Simulation summary

According to r²SCAN on r²SCAN+rVV10 geometries, a surface N atom (bonded to 2 H and Al, and to Mo of the adsorbate; donating an H bond to N; level with the adsorbate-free surface's top heavy atom) beside intact adsorbed MoO2Cl2 on AlN(10-10) fully covered with Al-NH2 and N-H groups (one NH2 per top Al, one H per top N) (adsorbed at an areal density of 1.08/nm²) has a Bader atomic charge q(N) in the electronic ground state of -1.53 e and a q_Bader(N) with the core hole (hole charge included) of -1.41 e.